Formula, Space group, System, Theory, Remark, E_form [eV]
Ga₅AlN₄P₂, P3m1, "neutral Ga monovacancy (VGa) (site 2 of 5), relative to the pure elements, supercell of 36 atoms", PET-OMAD-S (machine-learned potential), -, 4.68
In₃As₂Sb, P3m1, "neutral Sb monovacancy (VSb), relative to the pure elements, supercell of 24 atoms", DFT (PBEsol), doubtful, 1.88
fluorite-type PtAl₂, -, "neutral antisite Al on the Pt sublattice (AlPt), 48-atom simulation cell, Al-rich chemical potentials", DFT (r2SCAN), -, -0.01
In₅GaP₆, P-4m2, "neutral P monovacancy (VP) (site 1 of 3), relative to the pure elements, supercell of 24 atoms", MACE-MPA-0+D3(BJ) (machine-learned potential), -, 2.35
Ta₆SnPb, Pm-3, "neutral antisite Ta on the Sn sublattice (TaSn), relative to the pure elements, supercell of 32 atoms", PW91, -, -0.58
MgZn₃O₄, Pm-3m, "neutral antisite Zn on the Mg sublattice (ZnMg), relative to the pure elements, supercell of 32 atoms", MACE-MPA-0 (machine-learned potential), -, 2.90
Al₂PAs, R3m, "neutral As self-interstitial (Asᵢ), relative to the pure elements, supercell of 52 atoms", PET-OMat-S (machine-learned potential), -, 3.16
MoSiC₂, P3m1, "neutral Si monovacancy (VSi) (site 2 of 2), relative to the pure elements, supercell of 32 atoms", DFT (PBEsol), -, 6.52
Mg6ZnS7, R-3m, "neutral S vacancy (site 3 of 4), 42-atom cell, from the pure elements", DFT (LDA), doubtful: it includes the strain energy of another functional's geometry, 4.51
Zr₂NbMoN₄, Pmm2, "neutral antisite Zr on the Nb sublattice (ZrNb), relative to the pure elements, supercell of 32 atoms", PET-MAD-S 1.6 (machine-learned potential), -, -1.53
K2RuMoO6, P4/mmm, "neutral K vacancy, 30-atom cell, from the pure elements", DFT (PBE), -, 2.79
PbSi₄C₅, R3m, "neutral antisite Pb on the Si sublattice (PbSi) (site 4 of 4), relative to the pure elements, supercell of 30 atoms", vdW-DF-C09, doubtful: it includes the strain energy of another functional's geometry, 3.95
Mo₄Te₃S₅, P1, "neutral S monovacancy (VS) (site 5 of 5), relative to the pure elements, supercell of 24 atoms", PBE+D3(BJ), -, 3.39
WC-type NbN, P-6m2, "neutral Nb monovacancy (VNb), 54-atom simulation cell, Nb-rich chemical potentials", DFT (r2SCAN), -, 3.82
SiGe, Cm, "neutral Si monovacancy (VSi) (site 5 of 5), 30-atom simulation cell, Si-rich chemical potentials", DFT (PBE), doubtful: it includes the strain energy of another functional's geometry, 2.34
Zn₄S₃Se, P3m1, "neutral antisite S on the Se sublattice (SSe), relative to the pure elements, supercell of 32 atoms", DFT (PBE), -, -0.29
HfSiC₂, Cmc2₁, "neutral C monovacancy (VC) (next to 3 Hf and 1 Si), 32-atom supercell, +1.5% in-plane biaxial strain, (10-10)-oriented in the ordered crystal's frame, pure-element reservoirs", r²SCAN+D3(BJ), doubtful: it includes the strain energy of another functional's geometry, 1.75
Ta₂VC₃, P-3m1, "neutral Ta monovacancy (v_{Ta}), relative to the pure elements, supercell of 24 atoms", PET-MAD-S 1.6 (machine-learned potential), -, 4.37
B1 LaAs, -, "neutral As monovacancy (VAs), 32-atom simulation cell, La-rich chemical potentials", DFT (PBEsol), doubtful: it includes the strain energy of another functional's geometry, 0.14
In₆AlAs₇, I-4m2, "neutral antisite As on the In sublattice (AsIn) (site 2 of 3), relative to the pure elements, supercell of 28 atoms", DFT (PBE), doubtful: it includes the strain energy of another functional's geometry, 1.57
Y₂Sc₃N₅, C2/m, "neutral antisite Y on the Sc sublattice (YSc) (site 1 of 2), relative to the pure elements, supercell of 30 atoms", DFT (PBE), doubtful: it includes the strain energy of another functional's geometry, 0.83
Ga2Al2As3Sb, R3m, "neutral As vacancy (site 3 of 3), 32-atom cell, from the pure elements", DFT (PBE), doubtful, 2.83
WTe₂, -, "neutral antisite W on the Te sublattice (WTe) in a sheet, 36-atom simulation cell, W-rich chemical potentials", SevenNet-l3i5 (machine-learned potential), -, 2.30
SnSi₄C₅, P3m1, "neutral Si monovacancy (VSi) (site 3 of 4), relative to the pure elements, supercell of 30 atoms", DFT (PBE), -, 7.28